DFT results

w-ZnO with 4.17% Sc and 2.08% compensating vacancies on the cation sublattice, fully relaxed, one Zn45Sc2O48 SQS, uniform switching through the layered hexagonal (P6_3/mmc) structure
functional: r2SCAN+rVV10
remark: not checked against measurements
polarization reversal barrier: 78.6 meV per formula unit
energy of the switched state relative to the initial state, with the dopant sites unchanged: 0.8 meV per formula unit

germanium (space group Fd-3m) substitutionally doped with bismuth to 3.4×10²⁰ atoms/cm³ (0.781 atomic percent), periodic array of neutral dopants, at the undoped r2SCAN lattice, conduction band edge taken at L
functional: r²SCAN
remark: not checked against measurements
(E_F − E_CBM)_SOC − (E_F − E_CBM)_noSOC for the rigid-band pristine host with the same number of electrons: 0.000 eV

gaseous MoCpMe2⁻, triplet, anion of: (cyclopentadienyl)dimethylmolybdenum
functional: ωB97X-D3(BJ)
remark: a ground state's spin is unsure
Hirshfeld partial charge on molybdenum: 0.31 e
Hirshfeld (stockholder) charge of coordinated cyclopentadienyl: -0.51 e
lowest Hirshfeld charge on a single methyl ligand: -0.41 e
most positive methyl ligand charge (Hirshfeld): -0.40 e
Hirshfeld ρ_s(Mo): 1.65
integrated spin density on the cyclopentadienyl moiety (Hirshfeld partitioning): 0.21

SiMe2(NMe2)2 adsorbed on Ir(111), with a quarter layer of O in fcc hollows (2×2), coverage 0.98 per nm², intact
functional: r2SCAN+rVV10
adsorbate net charge from Bader analysis: 0.46 e
change in surface work function due to the adsorbate: -1.80 eV

α-quartz GeO2 [P3121, no. 152], W-for-Ge substitution (W_Ge)
functional: r²SCAN
Q_Bader(W), q = +2: 3.08 e
Q_Bader(W), q = +1: 2.74 e
Q_Bader(W), q = 0: 2.38 e

dissociation of gaseous Sn(NH2)4 into Sn(NH2)3 and NH2
functional: PBE0-D3(BJ)//ωB97X-D3(BJ)
remark: not checked against measurements
bond dissociation energy at 0 K: 2.96 eV

amorphous In-Ga oxide (In:Ga = 1:2), O atom (bonded to 1 In and 2 Ga; 3.99 Å from the defect) at an O vacancy holding one H (charge -1; as H on metal; the missing O was bonded to 4 Ga; nearest metals Ga at 1.7 Å, Ga at 2.0 Å, Ga at 2.2 Å, Ga at 2.2 Å and Ga at 3.3 Å)
functional: r²SCAN
remark: such values missed their lab check; a learned potential made the glass; it may ionize in a larger cell; metals trap two of the electrons, and in HSE06 such forms are almost never as stable as charge +1
¹⁷O quadrupole coupling constant (C_Q): 4.78 MHz
electric field gradient asymmetry parameter: 0.47

C2H5_ads → CH3CH_ads + H_ads step on the Ru/Si-terminated surface of CsCl-type RuSi(110)
functional: harmonic transition-state theory on r2SCAN+rVV10//rev-vdW-DF2
remark: the same calculation in rev-vdW-DF2 missed its lab check on barriers
log10(k_f/s⁻¹) at 200 °C: 7.0
log10(k_f/s⁻¹) at 300 °C: 7.9
log10(k_f/s⁻¹) at 400 °C: 8.6
log10 k_b (s⁻¹ per site, unit coverages) at 300 °C: 9.8

Ta(CH3O)3(NH)* → Ta(CH3O)3* + NH* on TaN(10-11) (ε phase, N-term.)
functional: optB88-vdW//rev-vdW-DF2
remark: this method puts whole depositions too far uphill
reaction energy E_rxn, non-interacting separate adsorbates: -0.08 eV

bare CoSi2(111), ending in a Si-Co-Si trilayer, Cl atom (bonded to Si of the surface) of reacted TaCl5 (split into Cl3Ta (on Co and Si), Cl (on Si) and Cl (on Co and Si)), coverage 0.91 per nm²
functional: RPBE ΔSCF on r2SCAN+rVV10 geometries
remark: its lab check passed, but had no case like this; other products may be lower
Cl 2p3/2 binding energy (referenced to the Fermi level, calibrated to one measured line): 198.39 eV

gaseous WCl5(SMe2), name: pentachloro(dimethyl sulfide)tungsten
functional: binary-encounter-Bethe (BEB) theory on Hartree-Fock orbitals with an ωB97M-V threshold
remark: not checked against measurements; its ionization threshold is unsure; Hartree-Fock's electronic state may differ from DFT's
10 eV total electron ionisation (EI) cross-section: 0.138 Å²
12 eV total electron ionisation (EI) cross-section: 0.446 Å²
15 eV total electron ionisation (EI) cross-section: 3.06 Å²
20 eV total electron ionisation (EI) cross-section: 9.61 Å²
30 eV total electron ionisation (EI) cross-section: 18.8 Å²
50 eV total electron ionisation (EI) cross-section: 26.3 Å²

elementary step CHNH* + * → CNH* + H* on Cu(111)
functional: rev-vdW-DF2
remark: not checked against measurements
reaction energy E_rxn, non-interacting separate adsorbates: 0.13 eV

single carbon atom on an unsupported h-BN monolayer missing one nitrogen atom, the relaxed defect's two sides differ, and one is called the upper, where it lands from above
functional: rev-vdW-DF2 on r2SCAN+rVV10 geometries
total magnetic moment: 1 μ_B

the reaction CNC(CH3)NC* → CNC(CH2)NC* + H* on Co/Si-terminated CoSi(100)
functional: rev-vdW-DF2
TS C···H distance (bond cleavage): 1.56 Å
imaginary frequency of the transition state (magnitude, rigid slab): 686 cm⁻¹
q_ads(TS), net Bader charge: -0.73 e
zero-point vibrational energy correction to the forward reaction barrier: -0.15 eV

aqueous-phase H3O⁺-mediated hydrolysis of the P–O linkage in phosphosilicate glass modeled as the PO(OH)2-OPO(OH)2 cluster, extra explicit waters: 3, etchant: 1 M, mechanism: associative
functional: ωB97M-V/SMD//B3LYP-D4
remark: this method missed its lab check; probably too high, as the hydronium must stay beside the bond
ΔG‡(25 °C, largest rise from reactants or any earlier minimum): 82.3 kJ mol⁻¹
log10 of the per-bond transition state theory rate in s⁻¹ at 25 °C in 1 M etchant: -1.6
Eyring log(k_2/M⁻¹ s⁻¹) per bond at 25 °C and infinite dilution: -0.5

the gas-phase dissociative ionization e⁻ + Ta(O)H2 → TaH2 + O⁺ + 2 e⁻
functional: CCSD(T)//ωB97X-D3(BJ)
remark: not checked against measurements; a large triples correction; a ground state's spin is unsure
thermodynamic threshold (T = 0 K): 22.11 eV

gas-phase reaction PMe2(NCO) → PMe2 + NCO
functional: a collision-limit estimate on ωB97M-V//PBE0-D3(BJ)
remark: not checked against measurements
upper bound on log10(k∞/s⁻¹) at 200 °C: -23.4
upper bound on log10(k∞/s⁻¹) at 300 °C: -16.1
upper bound on log10(k∞/s⁻¹) at 400 °C: -11.0

Ni2Si [Pnma], C on Si's site
functional: RPBE + defect scattering theory
remark: not checked against measurements
orientationally averaged specific residual resistivity (dilute limit): 14.4 μΩ cm per at.%

ZrN [Fm-3m, no. 225], Cu impurity, element-rich limits at μ_i = μ_i(pure element) or where a vacancy formation energy reaches zero, other compounds neglected
functional: optB86b-vdW on r2SCAN geometries
remark: the same calculation in r2SCAN missed its lab check
activation energy for Zr-vacancy-mediated diffusion at equilibrium under Zr-rich conditions, referenced to the most stable site: 7.31 eV
activation energy for N-vacancy-mediated diffusion at equilibrium under Zr-rich conditions, referenced to the most stable site: 3.00 eV
activation energy for Zr-vacancy-mediated diffusion at equilibrium under N-rich conditions, referenced to the most stable site: 2.89 eV
activation energy for N-vacancy-mediated diffusion at equilibrium under N-rich conditions, referenced to the most stable site: 9.86 eV

adsorbed CH2CNH on the Si-terminated (011) facet of IrSi (axes chosen so that b < a < c)
functional: rev-vdW-DF2
change in zero-point energy upon adsorption: 0.12 eV
q_ads (Bader): -1.06 e
adsorption-induced work function shift Δφ for a surface area of 1.57 nm² per adsorbate: -0.46 eV
top harmonic vibrational frequency of the adsorbed species: 3363 cm⁻¹

a-In–Ga–Zn–O with cation ratio In:Ga:Zn = 1:3:6, O atom (neighbours Zn at 1.88 Å (which has 3 O), Zn at 1.89 Å (4 O), In at 2.04 Å (5 O); 2.84 Å from the defect) at an O vacancy (charge +1; the missing O was bonded to 4 Zn; nearest metals Zn at 1.8 Å, Zn at 2.1 Å, Zn at 2.7 Å, Zn at 2.8 Å and Ga at 3.5 Å)
functional: r²SCAN
remark: a learned potential made the glass; this form is never the stable one in HSE06
atomic s spin population ρ_s in the PAW sphere: 0.005 electrons
spin-up minus spin-down p occupancy of the atom's PAW sphere: 0.034 electrons

Si-I, H–Au defect pair (H_i–Au_Si), charge +1, spin 1/2, about C1 symmetry, nucleus: Si with 3 Si at 2.33 to 2.36 Å and 1 Au at 2.49 Å, with the most spin
functional: r2SCAN on HSE06 geometries
∫(ρ↑ − ρ↓) dV over the atom's Voronoi cell: 0.234 electrons

gaseous ReBr5
functional: r2SCAN-D4//PBE0-D3(BJ)
relative energy of the broken-symmetry singlet (triplet = 0): 26.5 kJ mol⁻¹

the product complex of the gas-phase ligand exchange GeCl4 + AlH3 → GeHCl3 + AlH2Cl, singlet
functional: ωB97X-D3(BJ)
r_Al–Cl (bond formed during the reaction): 2.14 Å
Mayer bond order of the Al–Cl bond formed in the reaction: 1.01

free-standing HfO2 slab (parent phase: monoclinic P21/c, orientation: (111), cation layers: 5), double-sided H2O adsorption, 4 per side per 49 Å² cell
functional: r2SCAN+rVV10
remark: not checked against measurements; sensitive to the arrangement of H; the k-mesh can miss a band edge
E_vac − E_VBM averaged over both surfaces: 6.31 eV
average electron affinity (EA) of the top and bottom surfaces: 1.60 eV
computed bandgap (counting any surface states): 4.71 eV

amorphous InGaZnO4 of low density (5.53 g/cm³), In atom (bonded to 5 O; to 6 O without the defect; 2.43 Å from the defect) at an O vacancy (charge +2; the missing O was bonded to 3 In and 1 Ga; nearest metals Ga at 2.1 Å, In at 2.4 Å, In at 2.4 Å, In at 2.6 Å and In at 3.1 Å)
functional: r²SCAN
remark: not checked against measurements; a learned potential made the glass; without the cell's charged background, about 0.2 eV higher per unit of positive charge; with the core hole its sign may differ
initial-state In 1s core-level binding energy shift relative to the In average in the defect-free film: 0.31 eV
In 1s binding energy shift in the initial-state approximation, relative to the same atom without the defect: 0.27 eV

Al(CH3CH(CH2)CH3)2(Me-amd) adsorbed on Al-terminated θ-CuAl2(001), Me-amd: N,N'-dimethylacetamidinate
functional: r2SCAN+rVV10//rev-vdW-DF2
remark: the same calculation in rev-vdW-DF2 missed its lab check on binding energies
harmonic free energy of adsorption at 10 Pa and 200 °C: -0.34 eV
harmonic free energy of adsorption at 10 Pa and 300 °C: 0.03 eV
harmonic free energy of adsorption at 10 Pa and 400 °C: 0.39 eV

MnP-type NiSi [Pnma], Pt migration by the vacancy mechanism, path: the lowest for long-range travel along one line, on Ni's site, paired with a vacancy of Ni
functional: GGA-PBEsol
remark: not checked against measurements
diffusion barrier: 2.51 eV

gaseous WO2(NEtMe)2⁺, doublet, cation of: bis(ethylmethylamido)dioxotungsten
functional: ωB97X-D3(BJ)
O–W–O interatomic angle: 112 degrees

gas-phase reaction GeH2(thf) → GeH2 + THF, thf: tetrahydrofuran
functional: ωB97M(2)//PBE0-D3(BJ)
remark: not checked against measurements
bond dissociation enthalpy (BDE) at 298 K: 78.1 kJ mol⁻¹

W-O bond breaking by Cl⁻(aq) in WO3 modeled as a WO2(OH)-OWO2OH cluster, explicit solvation by 3 further H2O, 1 mol dm⁻³ etchant, mechanism in which the metal first coordinates the new ligand
functional: B3LYP-D4/C-PCM
remark: this method missed its lab check; the metal has fewer neighbors than in many solids, so may react far more easily than its film; the metal may hold too few waters; ωB97M-V's barriers on metals are below measured ones; forms with a further bridge, which can be much lower, were left out
free energy rise between the two structures that determine the ωB97M-V barrier (25 °C): 46.1 kJ mol⁻¹

a-In–Ga–Zn–O with cation ratio In:Ga:Zn = 2:3:1, O atom (neighbours Ga at 1.90 Å (which has 5 O), Ga at 1.94 Å (5 O), Ga at 1.98 Å (5 O), Zn at 2.15 Å (5 O); 2.46 Å from the defect) at interstitial H (charge 0; as H on metal; nearest metals Zn at 1.8 Å, Ga at 2.6 Å, Ga at 2.7 Å, Ga at 2.9 Å and Zn at 3.1 Å)
functional: r²SCAN
remark: a learned potential made the glass; this form is never the stable one in HSE06
¹⁷O a_iso: -37.7 MHz
¹⁷O HFC tensor principal value of least magnitude: -23.3 MHz
intermediate-magnitude ¹⁷O A-tensor principal component: -23.4 MHz
¹⁷O hyperfine tensor eigenvalue of greatest magnitude: -66.5 MHz